Computed values

PET-OMAD-S+D3(BJ) (machine-learned potential) gives AgCOBr (Pmn2_1, #31) (remark: without LO-TO splitting) a top optical phonon of 2113 cm⁻¹.
HSE06 hybrid DFT gives InAl2NAs2 (Imm2, #44) (remark: without LO-TO splitting) a top optical phonon of 725 cm⁻¹.
r2SCAN meta-GGA gives Pb2ZrTiO6 (Cm) (-4.5% biaxial strain in the (010) plane) (remark: without LO-TO splitting) a top optical phonon of 832 cm⁻¹.
r2SCAN meta-GGA gives HfZrO4 (hafnium zirconium oxide) (Pc, #7) (remark: without LO-TO splitting) a top optical phonon of 734 cm⁻¹.